formula	symmetry	method	result
Fr₂AcAgCl₆	Fm3̄m, #225	r2SCAN+rVV10	position of the highest-frequency peak in the chlorine NQR spectrum 3.35 MHz
BaMgBiSb	I4/mmm	r2SCAN+rVV10	position of the highest-frequency peak in the antimony NQR spectrum 230 MHz
double perovskite Cs₂AgAsBr₆	-	r2SCAN+rVV10	position of the highest-frequency peak in the bromine NQR spectrum 140 MHz
Cs₂TlGaCl₆	Fm3̄m, #225	r2SCAN+rVV10	position of the highest-frequency peak in the chlorine NQR spectrum 13.4 MHz
Cs₂KRhH₆	Fm3̄m, #225	r²SCAN	position of the highest-frequency peak in the hydrogen NQR spectrum 0.056 MHz
LiFeI₄	P4̄2c, #112	r2SCAN+U+rVV10	position of the highest-frequency peak in the iodine NQR spectrum 157 MHz
Fr₂TlAuCl₆	Fm3̄m, #225	r2SCAN+rVV10	position of the highest-frequency peak in the chlorine NQR spectrum 19.0 MHz
LiLuCu2As2	P-3m1	r²SCAN	position of the highest-frequency peak in the arsenic NQR spectrum 2.81 MHz